[r2SCAN meta-GGA] Bi(TeO3)F [Pca2_1, No. 29]: static relative permittivity = 34
[r2SCAN meta-GGA] Na3Ca3InP4 [P6_3mc, No. 186]: static relative permittivity = 15
[r2SCAN+U and HSE06] Co2O(PO4) [C2/c]: static relative permittivity = 15
[r2SCAN and r2SCAN+rVV10] perrhenyl fluoride [P2/c, No. 13]: static relative permittivity = 7
[r2SCAN+rVV10 and HSE06] C8H8Br2CoN4 [I4122]: static relative permittivity = 4
[r2SCAN and PBEsol] LiGdSe2 [R-3m, No. 166]: static relative permittivity = 21
[r2SCAN+U and HSE06] CoV5O12 [P1, No. 1]: static relative permittivity = 13
[r2SCAN meta-GGA] SrZrV2O8 [C2/m, No. 12]: static relative permittivity = 16
[r2SCAN meta-GGA] Bi2(SeO3)3 [P21/c]: static relative permittivity = 20
[r2SCAN and r2SCAN+rVV10] YInSeS [P-6m2]: static relative permittivity = 33
[r2SCAN meta-GGA] Li4SrN2 [I4_1/amd, No. 141]: static relative permittivity = 12
[r2SCAN meta-GGA] CaAl12Si4O27 [P-3]: static relative permittivity = 12
[r2SCAN and r2SCAN+rVV10] thallium chloride [Cmcm, No. 63]: static relative permittivity = 20; vs expt.: TlCl (Pm-3m): static permittivity = 31.1 (298 K)
[r2SCAN+U and HSE06] ScVO3 [Pnma]: static relative permittivity = 21
[r2SCAN meta-GGA] CuScS2 [C2/m, No. 12]: static relative permittivity = 17
[r2SCAN meta-GGA] calcium chromate [I4_1/amd, No. 141]: static relative permittivity = 8
[r2SCAN meta-GGA] K2Al2Sb2O7 [P-3m1, No. 164]: static relative permittivity = 7
[r2SCAN meta-GGA] sodium yttrium sulfide [R-3m, No. 166]: static relative permittivity = 12
[r2SCAN and r2SCAN+rVV10] KHgSbS3 [C2/c]: static relative permittivity = 14
[r2SCAN meta-GGA] calcium hexafluorotitanate [R-3, No. 148]: static relative permittivity = 6
[r2SCAN and HSE06] La3NiGaS7 [P6_3, No. 173]: static relative permittivity = 16
[r2SCAN meta-GGA] Ca4Bi6O13 [Amm2, No. 38]: static relative permittivity = 29
[r2SCAN meta-GGA] CaMgSi2P4 [I-4, No. 82]: static relative permittivity = 14
[r2SCAN meta-GGA] brannerite-type magnesium metavanadate [C2/m, No. 12]: static relative permittivity = 14
[r2SCAN+U and HSE06] Ni2PtF8 [C2/m, No. 12]: static relative permittivity = 5
[r2SCAN meta-GGA] lead zirconate [Pbam, No. 55]: static relative permittivity = 100; vs expt.: static permittivity = 200
[r2SCAN meta-GGA] MgSeF6 [P2_1/c, No. 14]: static relative permittivity = 10
[r2SCAN+U and HSE06] BaLa2Cr2O7 [I4/mmm, No. 139]: static relative permittivity = 21
[r2SCAN+U and HSE06] Ba2YWO6 [P4_2/m, No. 84]: static relative permittivity = 29
[PBEsol+U] MgVO2 [R-3m]: static relative permittivity = 10
[r2SCAN meta-GGA] SrCaNF [R3m, No. 160]: static relative permittivity = 19
[r2SCAN meta-GGA] Ca3ZrSi2O9 [P21/c]: static relative permittivity = 12; vs expt.: static permittivity = 10.6 (ceramic, at microwave frequency)